| crystal | space group | method | cell volume per atom [Å^3/atom] |
|---|---|---|---|
| FeV3Ta2 | P63/mmc, no. 194 | r2SCAN meta-GGA | 14 |